DFT results

At the r2SCAN level, ScIr3Si7 in R-3c shows a 1D u_rms(Sc) at 0 K of 0.050 Å, a 1D u_rms(Ir) at 0 K of 0.025 Å and a 1D u_rms(Si) at 0 K of 0.046 Å.
According to r2SCAN, Sn5O2(PO4)2 in P-1 has a 1D u_rms(Sn) at 0 K of 0.043 Å, a 1D u_rms(P) at 0 K of 0.045 Å and a 1D u_rms(O) at 0 K of 0.065 Å.
At the r2SCAN level, CaGa4O7 in C2/c shows a 1D u_rms(Ca) at 0 K of 0.048 Å, a 1D u_rms(Ga) at 0 K of 0.038 Å and a 1D u_rms(O) at 0 K of 0.059 Å.
At the r2SCAN+rVV10 level, ZrNBr in Pmmn shows a 1D u_rms(Zr) at 0 K of 0.034 Å, a 1D u_rms(N) at 0 K of 0.052 Å and a 1D u_rms(Br) at 0 K of 0.051 Å.
According to r2SCAN, SrCaIn4O8 in R3m has a 1D u_rms(Sr) at 0 K of 0.040 Å, a 1D u_rms(Ca) at 0 K of 0.046 Å, a 1D u_rms(In) at 0 K of 0.035 Å and a 1D u_rms(O) at 0 K of 0.057 Å.
At the r2SCAN+rVV10 level, Cs3Sr2PaS6 in C2/m shows a 1D u_rms(Cs) at 0 K of 0.048 Å, a 1D u_rms(Sr) at 0 K of 0.044 Å, a 1D u_rms(Pa) at 0 K of 0.030 Å and a 1D u_rms(S) at 0 K of 0.055 Å.
At the r2SCAN level, LiAuF6 (lithium hexafluoroaurate) in R-3 shows a 1D u_rms(Li) at 0 K of 0.093 Å, a 1D u_rms(Au) at 0 K of 0.033 Å and a 1D u_rms(F) at 0 K of 0.066 Å.
At the r2SCAN level, SrSnB2S6 in R-3 shows a 1D u_rms(Sr) at 0 K of 0.049 Å, a 1D u_rms(Sn) at 0 K of 0.039 Å, a 1D u_rms(B) at 0 K of 0.062 Å and a 1D u_rms(S) at 0 K of 0.060 Å.
According to r2SCAN, Ba3(PSe4)(PO4) in P-1 has a 1D u_rms(Ba) at 0 K of 0.043 Å, a 1D u_rms(P) at 0 K of 0.046 Å, a 1D u_rms(O) at 0 K of 0.064 Å and a 1D u_rms(Se) at 0 K of 0.051 Å.
At the r2SCAN level, KZnP in P63/mmc shows a 1D u_rms(K) at 0 K of 0.063 Å, a 1D u_rms(Zn) at 0 K of 0.046 Å and a 1D u_rms(P) at 0 K of 0.055 Å.
According to r2SCAN+U, MgFe2PdO6 in R3 has a 1D u_rms(Mg) at 0 K of 0.049 Å, a 1D u_rms(Fe) at 0 K of 0.038 Å, a 1D u_rms(Pd) at 0 K of 0.028 Å and a 1D u_rms(O) at 0 K of 0.052 Å.
According to r2SCAN+rVV10, BaSr2Te3 in P-3m1 has a 1D u_rms(Ba) at 0 K of 0.041 Å, a 1D u_rms(Sr) at 0 K of 0.046 Å and a 1D u_rms(Te) at 0 K of 0.041 Å.
According to r2SCAN+U, Ni3B7O13I in F-43c has a 1D u_rms(Ni) at 0 K of 0.046 Å, a 1D u_rms(B) at 0 K of 0.049 Å, a 1D u_rms(O) at 0 K of 0.047 Å and a 1D u_rms(I) at 0 K of 0.043 Å.
According to r2SCAN, cubic mercury(II) fluoride has a 1D u_rms(Hg) at 0 K of 0.034 Å and a 1D u_rms(F) at 0 K of 0.070 Å.
According to r2SCAN, AuIrS2 in P63/mmc has a 1D u_rms(Au) at 0 K of 0.038 Å, a 1D u_rms(Ir) at 0 K of 0.025 Å and a 1D u_rms(S) at 0 K of 0.041 Å.
According to r2SCAN, CsCl-type YbAg has a 1D u_rms(Yb) at 0 K of 0.038 Å and a 1D u_rms(Ag) at 0 K of 0.049 Å.
According to r2SCAN+U, MnAs2O4 in P42/mbc has a 1D u_rms(Mn) at 0 K of 0.045 Å, a 1D u_rms(As) at 0 K of 0.042 Å and a 1D u_rms(O) at 0 K of 0.063 Å.
At the r2SCAN level, NASICON-type CaHf4(PO4)6 shows a 1D u_rms(Ca) at 0 K of 0.058 Å, a 1D u_rms(Hf) at 0 K of 0.029 Å, a 1D u_rms(P) at 0 K of 0.039 Å and a 1D u_rms(O) at 0 K of 0.063 Å.
According to r2SCAN, CaCO3 in P321 has a 1D u_rms(Ca) at 0 K of 0.051 Å, a 1D u_rms(C) at 0 K of 0.055 Å and a 1D u_rms(O) at 0 K of 0.069 Å.
According to r2SCAN, FeB-type manganese monoboride has a 1D u_rms(Mn) at 0 K of 0.034 Å and a 1D u_rms(B) at 0 K of 0.053 Å.
According to r2SCAN+U, Ca2Fe2O7 in Imma has a 1D u_rms(Ca) at 0 K of 0.052 Å, a 1D u_rms(Fe) at 0 K of 0.036 Å and a 1D u_rms(O) at 0 K of 0.057 Å.
According to r2SCAN, Ba3In2O6 in I4/mmm has a 1D u_rms(Ba) at 0 K of 0.037 Å, a 1D u_rms(In) at 0 K of 0.033 Å and a 1D u_rms(O) at 0 K of 0.068 Å.
At the r2SCAN level, Rh2Si in Pnma shows a 1D u_rms(Rh) at 0 K of 0.034 Å and a 1D u_rms(Si) at 0 K of 0.048 Å.
At the r2SCAN level, HoBi2O4Br in P4/mmm shows a 1D u_rms(Ho) at 0 K of 0.031 Å, a 1D u_rms(Bi) at 0 K of 0.030 Å, a 1D u_rms(O) at 0 K of 0.056 Å and a 1D u_rms(Br) at 0 K of 0.051 Å.
At the r2SCAN level, BaGe4O9 (barium tetragermanate) in P321 shows a 1D u_rms(Ba) at 0 K of 0.040 Å, a 1D u_rms(Ge) at 0 K of 0.035 Å and a 1D u_rms(O) at 0 K of 0.056 Å.
According to r2SCAN+U, Cs4Mn2PdF12 in I41/amd has a 1D u_rms(Cs) at 0 K of 0.047 Å, a 1D u_rms(Mn) at 0 K of 0.047 Å, a 1D u_rms(Pd) at 0 K of 0.039 Å and a 1D u_rms(F) at 0 K of 0.072 Å.
At the r2SCAN+U level, Magnéli phase trivanadium pentoxide in P2/c shows a 1D u_rms(V) at 0 K of 0.037 Å and a 1D u_rms(O) at 0 K of 0.053 Å.
According to r2SCAN, Ag3P11 in Cm has a 1D u_rms(Ag) at 0 K of 0.047 Å and a 1D u_rms(P) at 0 K of 0.049 Å.
At the r2SCAN level, Ti3Ge in I-4 shows a 1D u_rms(Ti) at 0 K of 0.044 Å and a 1D u_rms(Ge) at 0 K of 0.039 Å.
At the r2SCAN+U level, LiMnO(PO4) in P-1 shows a 1D u_rms(Li) at 0 K of 0.105 Å, a 1D u_rms(Mn) at 0 K of 0.035 Å, a 1D u_rms(P) at 0 K of 0.038 Å and a 1D u_rms(O) at 0 K of 0.055 Å.
According to r2SCAN, Ca3BN3 in P4/mmm has a 1D u_rms(Ca) at 0 K of 0.047 Å, a 1D u_rms(B) at 0 K of 0.059 Å and a 1D u_rms(N) at 0 K of 0.062 Å.
At the r2SCAN level, BaRhSbO6 in P312 shows a 1D u_rms(Ba) at 0 K of 0.040 Å, a 1D u_rms(Rh) at 0 K of 0.032 Å, a 1D u_rms(Sb) at 0 K of 0.033 Å and a 1D u_rms(O) at 0 K of 0.058 Å.